Computed values

With ωB97M-V//ωB97X-D3(BJ), we obtain for the gas-phase ion-pair formation e⁻ + Ir(cod) → Ir⁻ + cod⁺ + e⁻ (cod: 1,5-cyclooctadiene) (remark: not checked against measurements) a thermodynamic threshold energy at 0 K of 10.13 eV.
Calculations on the gas-phase dissociative electron attachment e⁻ + ZnBr2 → ZnBr⁻ + Br with PBE0-D3(BJ)//ωB97X-D3(BJ) (remark: not checked against measurements) yield a thermodynamic threshold energy at 0 K of 1.65 eV.